compound & case & functional & remark & result \\
\hline
RuAl(110) (clean surface) & surface Ru atom (bonded to 6 Al and 4 Ru, and to 2 C and Ru of the adsorbate; 0.2 Å above the adsorbate-free surface's top heavy atom) beside reacted Ru(EtCp)2 (split into C14H17Ru (on Al and Ru) and H (on Ru)), coverage 1.00 per nm² & r²SCAN+rVV10 & other products may be lower & bond length Ru-Ru (to the adsorbate) 3.05 Å \\
first intermediate in HF-induced In–Sb bond rupture in water for an InCl2(H2O)–SbH2 cluster representing InSb & 3 further explicit waters, etchant at 1 mol/L, a path on which the metal first binds the new group; at this point: with the bond whole and a new group other than water on the metal & ωB97M-V/SMD//B3LYP-D4 & - & In-Sb Wiberg bond order (bond to the leaving group) 1; intrinsic atomic orbital charge on the central In 0.97 e; intrinsic atomic orbital charge on the leaving Sb 0.18 e; In-F Wiberg bond order (new bond) 0.35 \\
cation–anion codoped Pca2₁ Hf0.5Zr0.5O2 (Gd on 3.12% of cation sites, F on 1.56% of anion sites) & stress-free, one quasi-random Zr16Hf15GdO63F cell & HSE06 hybrid DFT & - & mean static permittivity (at fixed strain) 22.7; static permittivity along the long axis a (at fixed strain) 19.7; static permittivity along b (at fixed strain) 24.5; static permittivity along the polar axis c (at fixed strain) 24.1 \\
isolated Pt adatom on I4/mmm-phase Pt2Si(110) with Si surface termination & ideal cut, lowest-energy termination & r²SCAN + transition-state theory with r²SCAN vibrations & this method missed its lab check on pure metals' adatoms; the barrier is too low for transition-state theory & log10 of the defect's own diffusion coefficient in cm²/s at 300 °C (along [-110]) -4.1; log10 of the surface mass-transport diffusivity δD in cm³/s at 100 °C (along [-110], stoichiometric crystal) -20.9; log10 of the surface mass-transport diffusivity δD in cm³/s at 300 °C (along [-110], stoichiometric crystal) -17.4; log10 of the surface mass-transport diffusivity δD in cm³/s at 400 °C (along [-110], stoichiometric crystal) -16.4 \\
amorphous 2:1:3 indium-gallium-zinc oxide & O atom (bonded to 1 In, 1 Ga and 2 Zn; to 1 Ga and 2 Zn without the defect; 3.41 Å from the defect) at interstitial H (charge +1; as a hydroxyl; nearest metals Zn at 2.3 Å, Zn at 2.4 Å, Ga at 2.5 Å, In at 2.9 Å and In at 2.9 Å) & r2SCAN meta-GGA & such values missed their lab check; a learned potential made the glass & quadrupole coupling C_Q of ¹⁷O -2.68 MHz; field-gradient asymmetry η 0.04 \\
amorphous In-Ga mixed oxide with a molar In-to-Ga ratio of 1:1 & O atom (bonded to 3 In and 1 Ga; 3.16 Å from the defect) at an O vacancy holding one H (charge +1; as H on metal; the missing O was bonded to 1 In and 3 Ga; nearest metals Ga at 1.8 Å, In at 2.0 Å, Ga at 2.5 Å, Ga at 2.7 Å and Ga at 3.0 Å) & LAK on r²SCAN geometries & such values missed their lab check; a learned potential made the glass & quadrupole coupling C_Q of ¹⁷O 3.46 MHz \\
gas-phase reaction Al(MeCp) → Al + MeCp & - & rev-vdW-DF2//PBE0-D3(BJ) & not checked against measurements & reaction enthalpy at 298 K 368.2 kJ/mol \\
3-atom Cu cluster on clean Ge(100), p(2×2) asymmetric-dimer reconstruction & lowest form found, unreacted with the surface & r²SCAN+rVV10 & this method missed its lab check; may include a change of the surface itself; an atom lies within the surface & energy per atom relative to the bulk metal 0.80 eV; binding energy per atom against free atoms (positive if bound) 3.33 eV \\